Calculated properties

## SrSbS₂I (P2₁/m, #11), (010) surface, slab thickness = 10.5 Å
SevenNet-0 (machine-learned potential) results
surface energy γ: 0.1 J/m2

## K₂SCl₆ (C2/m, #12), (001) surface, slab thickness = 11.1 Å
r2SCAN+D3(BJ) results
remark: doubtful: it includes the strain energy of another functional's geometry
surface energy γ: 0.2 J/m2

## FeTlBr₃ (Pnma, #62), (001) surface, slab thickness = 7.5 Å
HSE06 results
surface energy γ: 0.1 J/m2

## copper indium disulfide (CuInS₂) (Pna2₁, #33), (010) surface, slab thickness = 7.7 Å
PBEsol results
surface energy γ: 0.5 J/m2

## PtIrTi (P6₃/mmc, #194), (10-10) surface, slab thickness = 11.3 Å
HSE03+SOC results
remark: doubtful: it includes the strain energy of another functional's geometry
surface energy γ: 2.2 J/m2

## Cu₂Pt (P-3m1, #164), (10-10) surface, slab thickness = 11.6 Å
HSE12s results
remark: doubtful: it includes the strain energy of another functional's geometry
surface energy γ: 1.8 J/m2

## Al₆Cu₅Rh (Cmmm, #65), (010) surface, slab thickness = 12.6 Å
optB88-vdW results
remark: doubtful: it includes the strain energy of another functional's geometry
surface energy γ: 1.0 J/m2

## CoNbTa (Fmmm, #69), (110) surface, slab thickness = 6.4 Å
r2SCAN+rVV10 results
remark: doubtful: it includes the strain energy of another functional's geometry
surface energy γ: 3.2 J/m2

## PtNb₈ (I4/mmm, #139), (100) surface, slab thickness = 9.7 Å
HSE06 results
remark: doubtful: it includes the strain energy of another functional's geometry
surface energy γ: 3.1 J/m2

## ordered Sc₀.₅In₀.₂₅Al₀.₂₅N (P4/mmm, #123), (110) surface, slab thickness = 11.1 Å
MACE-MPA-0+D3(BJ) (machine-learned potential) results
surface energy γ: 1.4 J/m2

## high-pressure orthorhombic iron tetraphosphide, (001) surface, slab thickness = 10.9 Å
LDA results
remark: doubtful: it includes the strain energy of another functional's geometry
surface energy γ: 1.4 J/m2

## AcZnAsO (P4/nmm), (100) surface, 8.3 Å film
PBEsol results
surface energy γ: 0.9 J/m2

## Cu₂Ti₃ (I4/mmm, #139), (101) surface, slab thickness = 12.0 Å
PBEsol results
surface energy γ: 2.4 J/m2

## LiYF4 (I41/a), (001) surface, 5.3 Å film
r2SCAN results
surface energy γ: 0.8 J/m2

## Fe₃Cr₅ (Cmmm, #65), (010) surface, slab thickness = 9.9 Å
r2SCAN results
remark: doubtful: the reference from which the result counts may be unsound
surface energy γ: 2.0 J/m2

## Pd₇Sc₃ (C2/m, #12), (100) surface, slab thickness = 7.0 Å
BEEF-vdW results
remark: doubtful: it includes the strain energy of another functional's geometry
surface energy γ: 1.4 J/m2

## Nb₂TaAs (I-4, #82), (110) surface, slab thickness = 14.5 Å
PET-OMAD-S (machine-learned potential) results
surface energy γ: 1.8 J/m2

## MgCa₄ (P-42₁c, #114), (001) surface, slab thickness = 11.5 Å
PBEsol results
surface energy γ: 0.6 J/m2

## Al₂Ga₂Mg (I4/mmm, #139), (100) surface, slab thickness = 6.2 Å
HSE06 results
remark: doubtful: it includes the strain energy of another functional's geometry
surface energy γ: 0.8 J/m2

## Zr4AsN2S (P-6m2), (11-20) surface, 5.1 Å film
r2SCAN results
surface energy γ: 1.7 J/m2

## USiS (P4/nmm, #129), (100) surface, slab thickness = 5.6 Å
LDA results
remark: doubtful: it includes the strain energy of another functional's geometry
surface energy γ: 1.9 J/m2

## Y3NiGa3Si2 (P-62m), (10-10) surface, 11.8 Å film
r2SCAN results
surface energy γ: 1.1 J/m2

## Zn₃AuCa (I4mm, #107), (100) surface, slab thickness = 8.1 Å
HSE06 results
remark: doubtful: it includes the strain energy of another functional's geometry
surface energy γ: 0.9 J/m2

## Cu₃Ag₇ (Amm2, #38), (010) surface, slab thickness = 4.0 Å
PBEsol results
surface energy γ: 1.2 J/m2